Simulation summary

compound & system & theory & remark & result \\
\hline
model native oxide of Cu: Cu$_{2}$O(100), bridging OH coverage 5.6 per nm² & reaction O-H* + Mo(NtBu)2(NMe2)2 → O-Mo(NtBu)2(NMe2)* + HNMe2 (Mo(NtBu)2(NMe2)2 = bis(tert-butylimido)bis(dimethylamido)molybdenum), 1.43 nm² surface unit cell & r2SCAN+rVV10 & - & Bader charge of the reacting O atom at the transition state -1.23 e; Bader charge of the reacting H atom at the transition state 0.58 e; Bader charge of the reacting Mo atom at the transition state 2.27 e; Bader charge of the reacting N atom at the transition state -1.18 e \\
a-TiO$_{2}$ (4.1 OH/nm²) & reaction O-H* + Ru(tmm)(CO)3 → O-Ru(CO)3(tmm·H)* (Ru(tmm)(CO)3 = tricarbonyl(trimethylenemethane)ruthenium) at a full inhibitor layer of (dimethylamino)trimethylsilane (bound by SiMe3(NMe2) + H* → SiC3H9* + C2H7N; 3.4 per nm²), less one molecule per cell,, 1.46 nm² surface unit cell & r2SCAN+rVV10 & one patch of a glass that a learned potential made & Bader charge of the reacting O atom at the transition state -1.17 e; Bader charge of the reacting H atom at the transition state 0.50 e; Bader charge of the reacting Ru atom at the transition state 1.02 e; Bader charge of the reacting C atom at the transition state -0.19 e \\
methylated amorphous SiO2 (a model of SiOCH), with 2.8 Si-CH3 and 1.4 OH per nm² & reaction O-H* + MoO2Cl2 → O-MoO2Cl* + HCl at a full inhibitor layer of acetylacetone (enol) (bound by Hacac + OH* → C5H7O2* + H2O; 0.7 per nm²), 1.45 nm² cell & r2SCAN+rVV10 & one patch of a glass that a learned potential made; the slab may have a lower form & Bader charge of the reacting O atom at the transition state -1.41 e; Bader charge of the reacting H atom at the transition state 0.47 e; Bader charge of the reacting Mo atom at the transition state 2.54 e; Bader charge of the reacting Cl atom at the transition state -0.46 e \\
hydroxylated m-ZrO$_{2}$($\bar{1}$11), bridging OH coverage 4.5 nm⁻² & reaction O-H* + Ru(EtCp)2 → O-Ru(EtCp)* + EtCpH (Ru(EtCp)2 = bis(ethylcyclopentadienyl)ruthenium) at a full inhibitor layer of butanal (bound by butanal + H* → C4H9O*; 3.0 per nm²), less one molecule per cell,, 1.33 nm² surface unit cell & r2SCAN+rVV10 & an unconfirmed saddle & Bader charge of the reacting O atom at the transition state -1.25 e; Bader charge of the reacting H atom at the transition state 0.10 e; Bader charge of the reacting Ru atom at the transition state 0.81 e; Bader charge of the reacting C atom at the transition state 0.00 e \\